{"formula": "Ti2Pt3AuAl14", "sg": "I4mm", "case": "interstitial He", "xc": "r2SCAN meta-GGA", "change of the cell's net moment with one He atom added [μB]": 0.00}